Simulation summary

We ran r2SCAN+rVV10 on an F atom (bonded to Si of the surface) of reacted hexafluorobutadiene (split into C4F5 (on Si) and F (on Si)) on Si(100)-(2×1), with one H on each dimer atom (coverage 0.85 per nm²) (remark: other products may be lower) and found that its F–Si bond length to the surface is 1.61 Å and its height above the topmost non-hydrogen atom of the adsorbate-free surface is 1.4 Å.